Within r2SCAN+D3(BJ), AsP3Te6 in No. 6 is found to have a formation energy of 0.14 eV per atom.
WZrS3Se in No. 156 was studied in rVV10, where its volume equals 21.3 Å³ per atom.